LiB3F10 [P1] | r2SCAN | calculated E_gap 9.69 eV
AgBiO2 (silver bismuth oxide) [C2/c] | HSE06 | calculated smallest direct gap 2.71 eV | volumetric mass density 6.37 g/cm3 | energy relative to the most stable decomposition products 38 meV/atom